Within r2SCAN+rVV10, NH<sub>4</sub>PO<sub>2</sub>N<sub>2</sub>H<sub>4</sub> [P2<sub>1</sub>/c, no. 14] is found to have a gap slope with pressure of 136 meV/GPa, a calculated gap slope with log volume of -3.19 eV, a calculated least direct gap slope with log volume of -3.19 eV and a hydrostatic bulk modulus of 23.5 GPa. Within DFT-r2SCAN, Sc<sub>3</sub>CuGa<sub>5</sub> [P-62m, no. 189] is found to have a mean Bader charge (Sc) of 1.49 e, a mean Bader charge (Cu) of -0.76 e and a mean Bader charge (Ga) of -0.74 e.